DFT results

When the I_Se defect in monoclinic BiSc4Te2Se [P2/m] (1/4 substitution) is calculated with rMS-RPBEl (remark: doubtful: it includes the strain energy of another functional's geometry), the substitution energy is 2.24 eV.
We ran LDA on Co substituting for Ga in wurtzite GaP [P63mc] (1 in 18) (remark: doubtful: it includes the strain energy of another functional's geometry) and found that its substitution energy is 1.70 eV.